MgSe₂Zn [R3̄m, No. 166], -2% equibiaxial strain in (0001); GGA-PBEsol (remark: doubtful); lattice thermal conductivity (κ_xx + κ_yy + κ_zz)/3 at 300 K 1.767 W/(m·K); lattice thermal conductivity κ_⊥ (normal to c) at 300 K 1.725 W/(m·K); κ_ph ∥ c at 300 K 1.852 W/(m·K); mean phonon thermal conductivity κ_ph at 300 K, excluding phonon-isotope scattering 1.781 W/(m·K)
NiScZn₄ [P6̄m2, No. 187]; r2SCAN meta-GGA; volume 15 Å^3/atom
Br₄GaHg [P1̄, No. 2], 4.5 GPa; PET-MAD-S 1.6+D3(BJ) (machine-learned potential); volume 26 Å^3/atom
rutile HfO2 [P42/mnm], -2% biaxial strain in the (001) plane; PET-OMat-S (machine-learned potential); lattice thermal conductivity (κ_xx + κ_yy + κ_zz)/3 at 300 K 19.72 W/(m·K); lattice thermal conductivity κ_⊥ (normal to c) at 300 K 17.52 W/(m·K); κ_ph ∥ c at 300 K 24.11 W/(m·K); mean phonon thermal conductivity κ_ph at 300 K, excluding phonon-isotope scattering 19.80 W/(m·K); vs experiment: unstrained HfO2 (monoclinic, P21/c): thermal conductivity = 1.14 W/(m K); unstrained HfO2 (phase not stated): thermal conductivity = 1.67 W/(m K) (311 K)
Mg2In2O5 [R3m]; GGA-PBEsol; ΔH_f -2.0 eV atom⁻¹
Mg₂N₄SiSn [I4̄, No. 82]; GGA-PBEsol; incompressibility 151 GPa
Ca2AgGa [Fm-3m]; SevenNet-0 (machine-learned potential); isotropic aggregate V_P 3.845 km s⁻¹; polycrystalline transverse sound velocity 2.041 km s⁻¹; elastic-constant Debye temperature T_D 231.0 K
GeO₈Ti₃ [C2/m, No. 12]; DD-r²SCANH; calculated minimum direct energy gap 3.272 eV
Al₂AsGa₃Sb₄ [Imm2, No. 44], under uniaxial strain of +0.75% in the [010] direction; PET-OMat-S (machine-learned potential) (remark: without LO-TO splitting); highest optical phonon frequency at Γ 331 cm^-1
IrNaS₂ [R3̄m, No. 166]; HSE06 hybrid DFT; calculated band gap E_g 2.2 eV
PbSn4Se5 [C2/m]; GGA-PBEsol (remark: without LO-TO splitting); highest optical phonon frequency at Γ 140 cm^-1
BiSb₃Sc₄Te₄ [I4mm, No. 107]; GGA-PBEsol (remark: without LO-TO splitting); highest optical phonon frequency at Γ 233 cm^-1
BaBiBrZn [R3̄m, No. 166]; HSE06 hybrid DFT; calculated band gap E_g 0.0 eV
S₂SeTeZr₂ [Cm, No. 8]; HSE06+D3(BJ); calculated band gap E_g 0.8 eV
K2RbBiF6 [R3], +3% biaxial strain in the (11-20) plane; HSE06 hybrid DFT; calculated minimum direct energy gap 6.274 eV
GeSiSn₃ [R3m, No. 160]; PET-OMAD-S (machine-learned potential); polycrystalline transverse sound velocity 2.076 km s⁻¹; elastic-constant Debye temperature T_D 224.6 K
Ti3Mn2Fe [P4/mmm], -1.5% biaxial strain in the (001) plane; r2SCAN meta-GGA (remark: doubtful); N(E) within ~0.2 eV of E_F 0.624 states/eV per atom; spin polarisation of the electronic states near the Fermi level -67.65 %; highest spin magnetic moment among all atomic sites 1.733 μ_B; elastic strain energy 4.125 meV per atom; average in-plane stress (σ_xx + σ_yy)/2 (tensile > 0) -2.310 GPa
CdSe₃TeZn₃ [Pm, No. 6]; HSE06 hybrid DFT; calculated band gap E_g 1.7 eV
BaCo2Ge2 [I4/mmm], on the lattice of CaCo2Ge2; MACE-MPA-0 (machine-learned potential); lowest zone-center optical phonon frequency (negative if imaginary) 130.7 cm^-1
LaIn2BiTeS3 [Pm]; r2SCAN meta-GGA; electron effective mass 0.19 m0
C₄SiTaZr₂ [P3m1, No. 156], -1.5% equibiaxial strain in (112̄0); HSE06 hybrid DFT; calculated band gap E_g 0.0 eV
Pd₂Zn₃Zr [P4mm, No. 99]; GGA-PBEsol (remark: without LO-TO splitting); highest optical phonon frequency at Γ 200 cm^-1
AlGa₂NP₂ [I4̄m2, No. 119]; r2SCAN meta-GGA; ΔH_f -0.4 eV atom⁻¹
NiSiS3 [C2/m]; r²SCAN+rVV10; ΔH_f -0.7 eV atom⁻¹